Simulation summary

distorted cubic TaN(100) without adsorbates, surface Ta atom (bonded to 5 N, and to Cl and Ti of the adsorbate; 0.5 Å below the adsorbate-free surface's top heavy atom; one of 2 alike) beside intact adsorbed TiCl4, surface concentration Γ = 0.65 nm⁻²
functional: r2SCAN ΔSCF on r2SCAN+rVV10 geometries
remark: its lab check passed, but had no case like this; the thin slab distorts; the surface is metastable, as it has a lower form; the slab is probably too thin, so it may be 0.4 eV off
XPS chemical shift of Ta 4f7/2 from the substrate component: -0.15 eV
ΔBE_initial(Ta 4f7/2) vs. substrate peak: -0.27 eV
final-state contribution to the Ta 4f7/2 core-level shift relative to the substrate peak: 0.12 eV